{"compound": "Ca2MgSn", "space_group": "Fm-3m", "method": "r²SCAN", "wavelength at the reflectance minimum [nm]": 720, "dip reflectivity R_dip [%]": 46}
{"compound": "Mn3Cr3Sb2O16", "space_group": "Cm", "method": "r2SCAN+U", "μ0M [T]": 0.75}
{"compound": "BaPdIrO6", "space_group": "#149", "method": "r²SCAN", "conduction-band effective mass [m_0]": 24.00}
{"compound": "Sn(HF2)F3", "space_group": "C2/c", "method": "HSE06", "computed bandgap energy [eV]": 6.54}
{"compound": "Pd6P", "space_group": "#14", "method": "r²SCAN", "E_f [eV/atom]": -0.33}
{"compound": "PmRhTeO6", "space_group": "#163", "method": "r²SCAN", "mean Bader atomic volume of promethium [Å^3]": 16.6, "mean Bader atomic volume of rhodium [Å^3]": 12.0, "mean Bader atomic volume of tellurium [Å^3]": 8.7, "mean Bader atomic volume of oxygen [Å^3]": 13.6}
{"compound": "Sc2Co5SiB2", "space_group": "#127", "method": "r²SCAN", "mean atomic volume [Å³ per atom]": 10.8}
{"compound": "La(H2PO2)3", "space_group": "#2", "method": "r2SCAN shifted to the HSE06 gap", "long-wavelength refractive index": 1.64, "high-frequency dielectric constant ε∞": 2.68, "refractive index at a wavelength of 589 nm": 1.65, "Δn (long-wavelength limit)": 0.022, "double refraction for 589 nm light": 0.023, "Abbe value": 60}
{"compound": "YScMg14", "space_group": "P4/mmm", "method": "r²SCAN", "unscreened Drude plasma frequency ħω_p [eV]": 4.64, "minimum unscreened ħω_p over polarizations [eV]": 4.02, "lowest plasmon energy [eV]": 11.11, "−Re(ε)/Im(ε) at a wavelength of 633 nm": 1.1, "solar-weighted absorptance of an optically thick sample [%]": 24, "light transmittance τv of a 10 nm layer [%]": 24}
{"compound": "Zr3TaFe8", "space_group": "#160", "method": "r²SCAN", "magnitude of the spin contribution to the tantalum magnetic moment in the presence of SOC [Bohr magnetons]": 0.71, "magnitude of the spin contribution to the iron magnetic moment in the presence of SOC [Bohr magnetons]": 2.47, "net spin moment with SOC [μB per formula unit]": 14.67}
{"compound": "Ba3Fe2RhO9", "space_group": "#164", "method": "r2SCAN+U", "E_f [eV/atom]": -2.13}
{"compound": "chalcopyrite ZnSiN2", "method": "r²SCAN", "bulk modulus B0 [GPa]": 217}
{"compound": "C6H6NO6P", "space_group": "P21", "method": "r2SCAN+rVV10", "mean Bader atomic volume of carbon [Å^3]": 10.2, "mean Bader atomic volume of hydrogen [Å^3]": 4.1, "mean Bader atomic volume of phosphorus [Å^3]": 2.8, "mean Bader atomic volume of oxygen [Å^3]": 16.4, "mean Bader atomic volume of nitrogen [Å^3]": 6.8}
{"compound": "SrAuAl4Ge2", "space_group": "R-3m", "method": "r²SCAN", "mean Bader atomic volume of strontium [Å^3]": 19.8, "mean Bader atomic volume of gold [Å^3]": 38.8, "mean Bader atomic volume of aluminum [Å^3]": 8.7, "mean Bader atomic volume of germanium [Å^3]": 38.1}
{"compound": "Nb3Sb(PO4)6", "space_group": "R3", "method": "r²SCAN", "conduction-band effective mass [m_0]": 7.40}
{"compound": "C12H12AgK5N2O22S4", "space_group": "P-1", "method": "r2SCAN+rVV10", "conduction-band effective mass [m_0]": 18.00}
{"compound": "Rb2MnFeBr6", "space_group": "#12", "method": "HSE06", "maximum absolute site-projected moment within Mn spheres [Bohr magnetons]": 4.51, "maximum absolute site-projected moment within Fe spheres [Bohr magnetons]": 3.60}
{"compound": "ordered Ba0.5Sr1.5Si", "space_group": "#26", "method": "r²SCAN", "C44 [GPa]": 17.0, "C55 [GPa]": 24.1, "C66 [GPa]": 16.5}
{"compound": "Y2Ni3PdP4", "space_group": "#115", "method": "r²SCAN", "free-carrier plasma frequency [eV]": 3.86, "square root of the mean-square Fermi velocity [×10⁵ m/s]": 5.22, "ρλ [×10⁻¹⁶ Ω m²]": 18.3, "ωp,min [eV]": 2.88, "Drude plasma energy (maximum over directions) [eV]": 4.26, "ρλ product along the best axis [×10⁻¹⁶ Ω m²]": 14.5}
{"compound": "Au4Sn3Bi", "space_group": "Cmmm", "method": "r²SCAN", "bulk modulus B0 [GPa]": 81}
{"compound": "LaTiRh2Al", "space_group": "#119", "method": "r²SCAN", "magnitude of CQ(Ti) [MHz]": 14.0, "frequency of the uppermost Ti NQR line [MHz]": 2.99, "Vzz(Rh) [×10²¹ V/m²]": 11.5, "rhodium electric field gradient (EFG) asymmetry parameter": 0.54, "Vzz(Al) [×10²¹ V/m²]": 0.10, "aluminum electric field gradient (EFG) asymmetry parameter": 0.00}
{"compound": "K4AuBrCl2", "space_group": "#10", "method": "HSE06", "computed bandgap energy [eV]": 3.73}
{"compound": "Sr3GeO5", "space_group": "I4cm", "method": "r²SCAN", "mean Bader atomic volume of strontium [Å^3]": 16.5, "mean Bader atomic volume of germanium [Å^3]": 7.7, "mean Bader atomic volume of oxygen [Å^3]": 15.2}
{"compound": "EuPt4In", "space_group": "#216", "method": "r²SCAN", "Eu 5d orbital occupancy per atom": 2.1, "band center ε_5d − EF of occupied Eu states [eV]": -3.62, "Eu 4f orbital occupancy per atom": 6.7, "band center ε_4f − EF of occupied Eu states [eV]": -0.25, "Pt 5d orbital occupancy per atom": 8.9, "band center ε_5d − EF of occupied Pt states [eV]": -3.28}